{"formula": "Ga5PAs3Sb", "sg": "Cm", "case": "(010) surface, 4.0 Å film", "xc": "PBEsol", "IP [eV]": 5.18}
{"formula": "HgZn2S3", "sg": "P3m1", "case": "(11-20) surface, 9.7 Å film", "xc": "HISS", "EA [eV]": 3.86}
{"formula": "MgNb₂Rh₃(110) surface", "sg": "P4/mmm, no. 123", "case": "4.1 Å film", "xc": "r2SCAN", "mean NN distance [Å]": 2.622, "film thickness measured between the outermost atomic centers [Å]": 2.312, "minimum nearest-neighbour distance [Å]": 2.525}
{"formula": "SrLa₃Zn₂", "sg": "P4/mmm, no. 123", "case": "Cu substitutional on Zn, 1 in 8", "xc": "HSE06", "remark": "doubtful", "net magnetic moment of the simulation cell (spin only) [μ_B]": 2.678}
{"formula": "NiC2N2SeS", "sg": "Cm", "xc": "BEEF-vdW", "largest atomic spin magnetic moment [μ_B]": 1.315, "formation energy referenced to the C2/m phases of NiC₂N₂S₂ and NiC₂N₂Se₂ [meV atom⁻¹]": 1.424}
{"formula": "BaPt₂Au₃", "sg": "P6/mmm, no. 191", "case": "neutral vacancy on the Pt sublattice, 36-atom cell, from the pure elements", "xc": "AM05", "remark": "doubtful: it includes the strain energy of another functional's geometry", "energy of formation [eV]": 0.65}
{"formula": "ordered In₀.₇₅Ga₀.₂₅Se", "sg": "P-1, no. 2", "case": "Cd substitutional on In (site 3 of 3), 1 in 12", "xc": "vdW-DF-C09", "remark": "doubtful: it includes the strain energy of another functional's geometry", "substitution energy E_sub [eV]": 0.68}
{"formula": "Ba₂LaO₃(001) surface", "sg": "Immm, no. 71", "case": "11.5 Å film", "xc": "PBEsol", "calculated bandgap energy [eV]": 0.00}
{"formula": "YPdAl", "sg": "Pnma", "case": "(001) surface, 3.8 Å film", "xc": "HSE06", "remark": "doubtful: it includes the strain energy of another functional's geometry", "γ_surf [J m-2]": 1.31}
{"formula": "TiS3", "sg": "P21/m", "case": "Bi substituting for Ti, 1 in 8", "xc": "B3PW91", "remark": "doubtful: a hybrid seldom loses a moment, so this one has probably kept a false state from its start", "calculated widest DOS gap near the Fermi level EF [eV]": 1.292, "calculated energy gap between occupied and unoccupied states [eV]": 0.000, "net magnetic moment of the simulation cell (spin only) [μ_B]": 0.000, "largest atomic spin magnetic moment [μ_B]": 0.000, "expt.": "undoped TiS3 (P21/m): band gap 1.3 eV"}
{"formula": "ScAsSe", "sg": "Pnma", "xc": "HSE06", "formation energy [eV/atom]": -1.38}
{"formula": "Ga7P6As", "sg": "Cm", "case": "neutral P vacancy (site 6 of 6), 28-atom cell, from the pure elements", "xc": "LDA", "remark": "doubtful: it includes the strain energy of another functional's geometry", "energy of formation [eV]": 3.53}
{"formula": "Y₂Ir₄GaGe₃", "sg": "P-4m2, no. 115", "case": "neutral vacancy on the Ge sublattice (4-fold site), 30-atom cell, from the pure elements", "xc": "HSE06", "remark": "doubtful: it includes the strain energy of another functional's geometry", "energy of formation [eV]": 1.58}
{"formula": "Al₇P₄Sb₂As", "sg": "P1, no. 1", "xc": "PET-MAD-S 1.6 (machine-learned potential)", "formation energy [eV/atom]": -0.54}
{"formula": "ordered In₀.₅Al₀.₅Sb", "sg": "R3m, no. 160", "case": "Ge substitutional on Al (site 2 of 2), 1 in 8", "xc": "PBEsol", "remark": "doubtful", "net magnetic moment of the simulation cell (spin only) [μ_B]": 0.254, "largest atomic spin magnetic moment [μ_B]": 0.037}
{"formula": "YPdGa₂", "sg": "Cmcm, no. 63", "case": "neutral Pd antisite on the Y site, 32-atom cell", "xc": "r2SCAN+D3(BJ)+SOC", "average DOS within approximately ±0.4 eV of the Fermi level [states/eV per atom]": 0.414}